transition-state theory on optB88-vdW//r²SCAN+rVV10 gives AlCl3 adsorbed on amorphous SiO₂ with 4.1×10¹⁴ OH/cm² (10 Pa gas pressure, 1.45 nm² cell) (remark: not checked against measurements; one patch of a glass that a learned potential made; the reference surface relaxed to a lower form; the slab has a lower form) a base-10 logarithm of the equilibrium fractional coverage of the intact adsorbate at 250 °C, without reactions of 0.0.
transition-state theory on r²SCAN+rVV10 predicts that MoCl5 adsorbed on a full inhibitor layer of acetylacetone (enol) (bound by Hacac + OH* → C5H7O2* + H2O; 2.0 per nm²), less one molecule per cell, on amorphous TiO2 with 4.1 OH per nm² (1.46 nm² cell, gas at 10 Pa) (remark: not checked against measurements; one patch of a glass that a learned potential made; with estimated vibrations) has a base-10 logarithm of the equilibrium fractional coverage of the intact adsorbate at 400 °C, without reactions of -4.6.
transition-state theory on r²SCAN+rVV10 predicts that triethylaluminium adsorbed on a full inhibitor layer of aniline (bound by aniline → C6H6N* + ½ H2; 2.0 per nm²), less one molecule per cell, on bare W(110) (1.48 nm² cell, gas at 10 Pa) (remark: not checked against measurements; with estimated vibrations) has a base-10 logarithm of the equilibrium fractional coverage of the intact adsorbate at 250 °C, without reactions of 0.0.
transition-state theory on r²SCAN+rVV10 gives tricarbonyl(trimethylenemethane)ruthenium adsorbed on a full inhibitor layer of hexafluoroacetylacetone (enol) (bound by Hhfac + NH2* → C5HO2F6* + NH3; 1.7 per nm²) on amorphous Si₃N₄ film surface with NH₂ and NH site densities of 4.3 and 4.3 nm⁻², respectively (10 Pa gas pressure, 1.16 nm² cell) (remark: not checked against measurements; one patch of a glass that a learned potential made; the slab has a lower form; with estimated vibrations) a base-10 logarithm of the equilibrium fractional coverage of the intact adsorbate at 250 °C, without reactions of -9.1.